DFT results

At the r²SCAN level, the Sc<sub>2</sub>CoRhGe<sub>2</sub>(1 0 -1) surface in P2<sub>1</sub>/m shows a work function φ of 3.4 eV. According to r²SCAN, the (100) surface of Ti3CuAu2 in Pmma has a work function φ of 4.4 eV. At the r²SCAN level, the CoPt<sub>2</sub>Al<sub>2</sub>(0 0 1) surface in I4/mmm shows a work function φ of 5.3 eV. According to r2SCAN+rVV10, the (110) surface of LiBi3O8 in Immm has a work function φ of 5.5 eV. At the r²SCAN level, the Pt<sub>4</sub>Si(1 1 3) surface in P4/nmm shows a work function φ of 5.5 eV. According to r²SCAN, the LaRu<sub>3</sub>B<sub>2</sub>(10-10) surface in P6/mmm has a work function φ of 2.6 eV. According to r²SCAN, the RbLaIr<sub>4</sub>Si<sub>4</sub>(0 0 1) surface in P4/mmm has a work function φ of 0.8 eV. At the r²SCAN level, the Ta<sub>3</sub>B<sub>4</sub>(1 1 2) surface in Immm shows a work function φ of 4.4 eV. At the r²SCAN level, the AcRhSi<sub>3</sub>(0 1 0) surface in C2/m shows a work function φ of 3.8 eV. According to r²SCAN, the Bi<sub>2</sub>Sc<sub>3</sub>Hf<sub>4</sub>N<sub>6</sub>(0001) surface in P-3m1 has a work function φ of 3.6 eV. At the r²SCAN level, the (103) surface of LaTi3NbN5 in Pmmn shows a work function φ of 2.7 eV. At the r²SCAN level, the HfTi<sub>2</sub>Si<sub>6</sub>(0 2 1) surface in Cmcm shows a work function φ of 4.7 eV. At the r2SCAN+rVV10 level, the Sr<sub>5</sub>Pt<sub>2</sub>Cu<sub>2</sub>Sb<sub>4</sub>Cl<sub>2</sub>(0001) surface in R-3m shows a work function φ of 4.3 eV. At the PBEsol level, the Zr<sub>4</sub>Pt<sub>13</sub>Au<sub>3</sub>(0001) surface in P-3m1 shows a work function φ of 5.1 eV. According to r²SCAN, the (101) surface of Ti2MnAl in Pmma (no spin) has a work function φ of 3.9 eV. According to r2SCAN+rVV10, the NaTaTe<sub>2</sub>(0 0 1) surface in P2<sub>1</sub>/m has a work function φ of 2.0 eV.